{"compound": "orthorhombic CdNiCrO4", "space_group": "Imma", "method": "r2SCAN+U", "largest atomic moment [μB]": 2.15, "magnetisation [T]": 0.59, "size of the spin polarisation at Fermi level [%]": 100, "lead of parallel spins over the best other order [meV per magnetic atom]": 21}
{"compound": "orthorhombic VSO3", "space_group": "Pnma", "method": "GGA-PBE", "largest atomic moment [μB]": 2.19, "magnetisation [T]": 0.00, "lead of parallel spins over the best other order [meV per magnetic atom]": -28}
{"compound": "monoclinic NaFe2F6", "space_group": "C2/m", "method": "GGA-PBE", "largest atomic moment [μB]": 3.65, "magnetisation [T]": 0.00, "lead of parallel spins over the best other order [meV per magnetic atom]": -12}
{"compound": "Ba2NiPoO6", "space_group": "C2/m", "method": "r2SCAN+U", "largest atomic moment [μB]": 1.65, "magnetisation [T]": 0.00, "lead of parallel spins over the best other order [meV per magnetic atom]": -20}
{"compound": "tetragonal TiRuO4", "space_group": "I41/a", "method": "r2SCAN+U", "largest atomic moment [μB]": 0.99, "magnetisation [T]": 0.00, "lead of parallel spins over the best other order [meV per magnetic atom]": -152}
{"compound": "cubic V3Al", "space_group": "Pm-3n", "method": "GGA-PBE", "largest atomic moment [μB]": 0.22, "magnetisation [T]": 0.20, "size of the spin polarisation at Fermi level [%]": 17, "lead of parallel spins over the best other order [meV per magnetic atom]": 2}
{"compound": "trigonal NbVCl6", "space_group": "P-31m", "method": "r2SCAN+U+rVV10", "remark": "the magnetic order is undecided", "largest atomic moment [μB]": 2.30, "magnetisation [T]": 0.12, "lead of parallel spins over the best other order [meV per magnetic atom]": 0.0}
{"compound": "hexagonal TiMnAs", "space_group": "P-62m", "method": "r²SCAN", "largest atomic moment [μB]": 3.03, "size of the spin polarisation at Fermi level [%]": 7}